CsGeBr2Cl in Cm by LDA (remark: doubtful) → mixing enthalpy with respect to R3m CsGeCl3 and R3m CsGeBr3 3.763 meV atom⁻¹